Calculated properties

PBEsol ΔSCF on r²SCAN+rVV10 geometries run on bare (110)-oriented tungsten surface, surface W atom (bonded to 10 W, and to S of the adsorbate; 0.1 Å above the adsorbate-free surface's top heavy atom; one of 2 alike) beside intact adsorbed HexSH, at a coverage of 0.88/nm² (remark: its lab check passed, but had no case like this; at best metastable, as a reacted form is lower) finished: W 4f7/2 core-level binding energy relative to EF (calibrated against one experimental peak) = 31.20 eV, W 4f7/2 chemical shift referenced to the substrate's own W 4f7/2 line = -0.19 eV